Calculated properties

Within r2SCAN+rVV10, a (110) slab of Zn2SiO4-II (remark: about 1.3 eV less on a face of like energy) is found to have a CBM depth below vacuum (semi-local functional) of 4.76 eV and a semilocal IP of 8.14 eV.

Within r²SCAN, the (100) surface of LaNi2As2 (Pnma) (no spin) is found to have a γ_surf of 1.03 J m⁻².

Within r²SCAN, PbBO3 (R-3) is found to have a bulk modulus B0 of 108 GPa.

SrPdTe (P213) was studied in r²SCAN, where its net magnetization equals 0.00 μB/atom.